{"formula": "aluminum interstitial in hydrogenated silicon nitride glass (SiN:H), 20 at.% hydrogen", "case": "charge state 0, averaged over the lowest-energy site in each cell", "xc": "DFT (r2SCAN)", "remark": "not checked against measurements; the glass is a bond-switching model; an electronic state is unsure; the guest binds to a flaw of the glass in some cells", "E_sol (ref. bulk Al) [eV]": 0.04}
{"formula": "Ni2Si (dinickel silicide)", "sg": "Pnma, No. 62", "case": "Pt replacing Si (Pt_Si)", "xc": "RPBE on r²SCAN geometries", "remark": "not checked against measurements", "solution energy of Pt relative to bulk Pt and bulk Si [eV]": 1.64}
{"formula": "OsAl", "sg": "Pm-3m", "case": "Ti on Os's site, rich limits set by the pure elements or spontaneous vacancies, ignoring other compounds", "xc": "optB86b-vdW on r²SCAN geometries", "remark": "not checked against measurements", "solution energy of Ti under Os-rich conditions, relative to bulk Ti [eV]": -0.22, "solution energy of Ti under Al-rich conditions, relative to bulk Ti [eV]": -0.96}
{"formula": "single interstitial Ni atom in a-Hf2Si2O5N2", "case": "net charge -1, Fermi energy at midgap, cell average over ground-state sites", "xc": "PBEsol on r²SCAN geometries", "remark": "not checked against measurements; a learned potential made the glass", "E_sol (ref. bulk Ni) [eV]": 2.33, "solution energy relative to a free nickel atom [eV]": -3.12}
{"formula": "Ta2AlC", "sg": "P63/mmc", "case": "B trapped at a vacancy of Al, B next to 4 Al and 6 Ta, including the vacancy's formation, B taken from B2H6 with release of H2, removed Al referred to the pure element", "xc": "r²SCAN+rVV10 on rescaled r²SCAN geometries", "remark": "not checked against measurements", "heat of solution without zero-point correction [eV]": 2.60, "ZPE-corrected solution energy (ZPE from r2SCAN) [eV]": 2.21}
{"formula": "TaSi2", "sg": "P6222", "case": "Be on Si's site, rich limits set by the pure elements or spontaneous vacancies, ignoring other compounds", "xc": "DFT (r2SCAN)", "remark": "not checked against measurements", "solution energy of Be under Ta-rich conditions, relative to bulk Be [eV]": -0.26, "solution energy of Be under Si-rich conditions, relative to bulk Be [eV]": 0.43}
{"formula": "TiSi2 (titanium disilicide)", "sg": "Fddd, No. 70", "case": "Os replacing Ti (Os_Ti)", "xc": "RPBE on r²SCAN geometries", "remark": "not checked against measurements", "solution energy of Os relative to bulk Os and bulk Ti [eV]": 0.76}
{"formula": "an extra Rb atom in porous organosilicate glass (SiCOH) with two methyl groups to three Si", "case": "charge 0, mean over cells' lowest sites", "xc": "r²SCAN+rVV10 on r²SCAN geometries", "remark": "not checked against measurements; the glass is a bond-switching model; charge or spin leaves the guest in some cells", "E_sol (ref. bulk Rb) [eV]": 0.15, "solution energy relative to a free rubidium atom [eV]": -0.68}
{"formula": "RuTi", "sg": "Pm-3m", "case": "F trapped at a vacancy of Ti, F next to 1 Ru and 4 Ti, one Ru atom moved from its own site to a site of Ti, including the vacancy's formation, F taken from HF with release of H2, removed Ti referred to the pure element", "xc": "PBEsol on rescaled r²SCAN geometries", "remark": "not checked against measurements", "heat of solution without zero-point correction [eV]": 5.00, "ZPE-corrected solution energy (ZPE from r2SCAN) [eV]": 4.94}
{"formula": "Ti2AlN", "sg": "P63/mmc, No. 194", "case": "interstitial vanadium atom", "xc": "DFT (r2SCAN)", "remark": "not checked against measurements", "dissolution energy of V, referenced to bulk V [eV]": 3.03}
{"formula": "CuAl2 (copper dialuminide)", "sg": "I4/mcm, No. 140", "case": "Sc replacing Cu (Sc_Cu), rich limits from the elemental reference phases or the onset of spontaneous vacancy formation, neglecting secondary compound phases", "xc": "optB86b-vdW on r²SCAN geometries", "remark": "not checked against measurements", "solution energy of Sc under Cu-rich conditions, relative to bulk Sc [eV]": 1.30, "solution energy of Sc under Al-rich conditions, relative to bulk Sc [eV]": 0.82}
{"formula": "WN", "sg": "Pm-3m", "case": "interstitial Mg", "xc": "PBEsol on r²SCAN geometries", "remark": "not checked against measurements", "dissolution energy of Mg, referenced to bulk Mg [eV]": -1.14}
{"formula": "single interstitial Sn atom in a-Si4O5N2", "case": "charge state 0, averaged over the lowest-energy site in each cell", "xc": "DD-PBE0 on r²SCAN geometries", "remark": "not checked against measurements; a learned potential made the glass", "solution energy relative to a free tin atom [eV]": -1.65}
{"formula": "Sb interstitial in amorphous SiBCN with an H content of 8%", "case": "charge state 0, averaged over the lowest-energy site in each cell", "xc": "HSE06 on r²SCAN geometries", "remark": "not checked against measurements; the glass is a bond-switching model; the guest binds to a flaw of the glass in some cells; the glass settled further in some cells; an electronic state is unsure", "solution energy relative to a free antimony atom [eV]": -1.25}
{"formula": "Pd2Si", "sg": "P-62m", "case": "Al on Pd's site, the lowest of the inequivalent sites, rich limits set by the pure elements or spontaneous vacancies, ignoring other compounds", "xc": "RPBE on r²SCAN geometries", "remark": "not checked against measurements", "solution energy of Al under Pd-rich conditions, relative to bulk Al [eV]": 0.37, "solution energy of Al under Si-rich conditions, relative to bulk Al [eV]": -0.62}
{"formula": "MoP (molybdenum phosphide)", "sg": "P-6m2, No. 187", "case": "interstitial Sn atom (Sn_i)", "xc": "PBEsol on r²SCAN geometries", "remark": "not checked against measurements; it pushes an atom of P off its site", "dissolution energy of Sn, referenced to bulk Sn [eV]": 7.49}
{"formula": "one Ge interstitial in organosilicate glass (SiCOH) with one CH3 per Si", "case": "charge state 0, averaged over the lowest-energy site in each cell", "xc": "PBEsol on r²SCAN geometries", "remark": "not checked against measurements; the glass is a bond-switching model", "E_sol (ref. bulk Ge) [eV]": 1.93, "solution energy relative to a free germanium atom [eV]": -2.22}
{"formula": "Ti5Si3", "sg": "P63/mcm", "case": "Br trapped at a vacancy of Si, Br next to 9 Ti and 2 Si, including the vacancy's formation, Br taken from Br2 gas, removed Si referred to the pure element", "xc": "RPBE on rescaled r²SCAN geometries", "remark": "not checked against measurements", "heat of solution without zero-point correction [eV]": 2.33, "ZPE-corrected solution energy (ZPE from r2SCAN) [eV]": 2.35}
{"formula": "TaN (tantalum mononitride)", "sg": "P-62m, No. 189", "case": "interstitial Sn atom (Sn_i)", "xc": "optB86b-vdW on r²SCAN geometries", "remark": "not checked against measurements; may not be converged with the cell's size; it pushes an atom of N off its site", "dissolution energy of Sn, referenced to bulk Sn [eV]": 11.09}
{"formula": "IrO2", "sg": "P42/mnm", "case": "Mg on Ir's site", "xc": "PBEsol on r²SCAN geometries", "remark": "not checked against measurements", "solution energy of Mg relative to bulk Mg and bulk Ir [eV]": -3.93}
{"formula": "single interstitial Pt atom in a-Si3N4", "case": "net charge +2, Fermi energy at midgap, cell average over ground-state sites", "xc": "PBEsol on r²SCAN geometries", "remark": "not checked against measurements; a learned potential made the glass; the guest binds to a flaw of the glass in some cells", "E_sol (ref. bulk Pt) [eV]": 3.14, "solution energy relative to a free platinum atom [eV]": -3.28}
{"formula": "HfC (hafnium monocarbide)", "sg": "Fm-3m, No. 225", "case": "Ni replacing Hf (Ni_Hf), rich limits from the elemental reference phases or the onset of spontaneous vacancy formation, neglecting secondary compound phases", "xc": "PBEsol on r²SCAN geometries", "remark": "not checked against measurements", "solution energy of Ni under Hf-rich conditions, relative to bulk Ni [eV]": 5.21, "solution energy of Ni under C-rich conditions, relative to bulk Ni [eV]": 4.00}
{"formula": "NbAl3", "sg": "I4/mmm", "case": "In on Al's site, the lowest of the inequivalent sites", "xc": "RPBE on r²SCAN geometries", "remark": "not checked against measurements", "solution energy of In relative to bulk In and bulk Al [eV]": 1.08}
{"formula": "Ta4N3", "sg": "I4/mmm, No. 139", "case": "Hf replacing Ta (Hf_Ta), NaCl-type lattice with ordered vacancies, most favourable of the nonequivalent sites", "xc": "DFT (r2SCAN)", "remark": "not checked against measurements; the ideal crystal is unstable in this method", "solution energy of Hf relative to bulk Hf and bulk Ta [eV]": -1.26}